When a Si dangling bond (backed by two Si and one Ge) with added H near the interface of HfO2/SiO2 on Si0.75Ge0.25(001) strained to Si (0.5 Å into the Si0.75Ge0.25 from interface 1, the upper (001) face of Si0.75Ge0.25 against SiO2) is calculated with DFT-HSE06 (remark: one site in one model; a lower structure may be missing; this method missed its lab check), the binding energy (positive if bound) relative to interstitial H 6.6 Å into the Si0.75Ge0.25 (Fermi level at the VBM of Si0.75Ge0.25) is 2.27 eV, the binding energy (positive if bound) relative to interstitial H 6.6 Å into the Si0.75Ge0.25 (Fermi level at mid-gap of Si0.75Ge0.25) is 2.72 eV and the binding energy (positive if bound) relative to interstitial H 6.6 Å into the Si0.75Ge0.25 (Fermi level at the CBM of Si0.75Ge0.25) is 2.01 eV.